Simulation summary

formula; symmetry; system; functional; remark; N(E) within ~0.4 eV of EF [states/eV per atom]
RhNiPt2Al4; Imm2; -2.4% uniaxial strain along [010]; r2SCAN meta-GGA; -; 0.405
Ta2TiSi3C6; P3m1; +1% biaxial strain parallel to (11-20); HSEsol; doubtful: the average over energy may be far from the value at the Fermi level itself, and can even change the other way; 0.251